First-principles data

Compound  Space group  System  Functional  Remark  Result  lab value
InGaAl2Sb4  P1  -  r²SCAN  -  calculated largest energy gap near the Fermi level 0.747 eV; calculated highest occupied to lowest unoccupied eigenvalue gap 0.747 eV  -
SnSi₂Ge₃  Cmc2₁  -  r²SCAN  -  aggregate compressional wave velocity V_P 5.582 km/s; speed of sound (shear waves, polycrystal) 3.388 km/s; Debye temperature from elastic constants 389.5 K  -
Li₃Cl₂Br  Immm  -  PBEsol  -  mean atomic volume 17 Å3/atom  -
TiSnS₄(110) slab  Imma  10.0 Å film  HSE06  -  calculated band gap E_g 1.7 eV  -
stishovite (SiO2)  P42/mnm  (001) surface, 8.1 Å film  PBE+D3(BJ)  -  electron affinity 4.4 eV  SiO2 (phase not stated): electron affinity = 0.9 eV
Heusler MnNi₂Si(110) slab  -  6.0 Å film  PBE  -  electron work function 4.6 eV  -
W₂Mo  P3̄m1  Mo_W×, 27-atom cell  r²SCAN  -  electronic DOS in a window of about ±0.4 eV centered on the Fermi energy 0.485 states/eV per atom  -
Mg3Ni20B6  Fm-3m  neutral Ni interstitial, 29-atom cell  LDA  doubtful  electronic DOS in a window of about ±0.4 eV centered on the Fermi energy 0.661 states/eV per atom  -
thallium monoselenide (TlSe)  I4/mcm  (101) facet, 5.2 Å film  HSE03  doubtful: the cells may differ in a second way, such as a distortion that only some of them made, so their differences needn't come from the stated change  calculated band gap E_g 1.5 eV  bulk TlSe (tetragonal, I4/mcm): band gap = 0.75 eV
LiPd2Sn  -  (110) film, about 9 Å thick  r²SCAN  doubtful  electronic DOS in a window of about ±0.2 eV centered on the Fermi energy 0.315 states/eV per atom  -
Hf2VS4Se2  Cm  sheet, 2 layers  LDA  -  electronic DOS in a window of about ±0.2 eV centered on the Fermi energy 0.489 states/eV per atom; electron spin polarization in an energy window around E_F 84.35 %; max. atomic spin moment m_s 1.123 μB  -
HgZnSSe  P3m1  (11-20) surface, 10.1 Å film  HSE06  -  valence band maximum below the vacuum level 6.0 eV  -